DFT results

We ran DFT-r2SCAN on W3MoGeSi7 [#6] and found that its shortest Ge nearest-neighbour distance is 2.618 Å and its maximum first-shell Ge–neighbour separation r_max is 2.665 Å.